{"formula": "GePbC", "sg": "I-4m2", "xc": "r2SCAN", "density of states within about 0.2 eV of the Fermi level [states/eV per atom]": 0.538}
{"formula": "C54-titanium disilicide", "case": "+2.25% shear strain between [100] and [001]", "xc": "SCAN", "density of states within about 0.2 eV of the Fermi level [states/eV per atom]": 0.349}
{"formula": "hafnium iron copper phosphide Hf4FeCuP2", "sg": "Pm", "case": "+2% uniaxial strain along [001]", "xc": "BEEF-vdW", "density of states within about 0.2 eV of the Fermi level [states/eV per atom]": 0.620}
{"formula": "AgAl2S4", "sg": "P-42m", "case": "+1% biaxial strain in the (001) plane", "xc": "r2SCAN", "density of states within about 0.2 eV of the Fermi level [states/eV per atom]": 0.649, "energy relative to the unstrained cell [meV/atom]": 1.328, "mean in-plane stress, positive in tension [GPa]": 0.850}
{"formula": "Mo5Al2C2N", "sg": "R-3m", "xc": "WC", "density of states within about 0.2 eV of the Fermi level [states/eV per atom]": 0.823}
{"formula": "Y2TaNbSn2 intermetallic", "sg": "P-4m2", "case": "+4.5% shear strain between [110] and [001]", "xc": "r2SCAN+SOC", "density of states within about 0.2 eV of the Fermi level [states/eV per atom]": 0.963, "energy relative to the unstrained cell [meV/atom]": 7.652, "shear stress [GPa]": 2.289}
{"formula": "ordered MnIn0.2Al0.8", "sg": "P4/mmm", "xc": "r2SCAN", "density of states within about 0.2 eV of the Fermi level [states/eV per atom]": 0.460, "spin polarisation near the Fermi level [%]": -34.56, "largest spin moment on one atom [μB]": 2.834}
{"formula": "ScTi4Tl5", "sg": "P4/mmm", "xc": "TM", "remark": "doubtful: the cells may be in different spin or electronic states, so their differences needn't come from the stated change", "density of states within about 0.2 eV of the Fermi level [states/eV per atom]": 0.764}
{"formula": "V2TiS4Se2", "sg": "P3m1", "xc": "LDA", "density of states within about 0.2 eV of the Fermi level [states/eV per atom]": 0.601, "spin polarisation near the Fermi level [%]": -34.11, "largest spin moment on one atom [μB]": 0.717}
{"formula": "manganese ruthenium silicide MnRu5Si4", "sg": "P4/mmm", "xc": "PBEsol", "remark": "not the ground state", "density of states within about 0.2 eV of the Fermi level [states/eV per atom]": 0.366, "shear modulus (Hill average) [GPa]": 116.2, "Young's modulus (Hill average) [GPa]": 304.1, "elastic constant C11 [GPa]": 492.4, "elastic constant C12 [GPa]": 155.6, "elastic constant C13 [GPa]": 156.7}
{"formula": "calcium iron carbide CaFe2C2", "sg": "I4/mmm", "xc": "HSE06", "density of states within about 0.2 eV of the Fermi level [states/eV per atom]": 0.246}
{"formula": "nickel lead arsenide Ni5PbAs", "sg": "P4/mmm", "xc": "OFR2", "density of states within about 0.2 eV of the Fermi level [states/eV per atom]": 0.662}